Compound  Space group  Method  Shortest Ag–neighbor distance in the first coordination shell [angstrom]  Maximum distance from Ag to its first-shell neighbors [angstrom]
monoclinic K2Ag2ThS4  C2/m, monoclinic  DFT-HSE06  2.545  2.920